| Compound | Space group | Theory | Bulk modulus K [GPa] |
|---|---|---|---|
| Mg2Zn5CdO8 | P1, no. 1 | MACE-MPA-0 (machine-learned potential) | 116 |
| Cd2GeSiO6 | P21/c | MACE-MPA-0 (machine-learned potential) | 199 |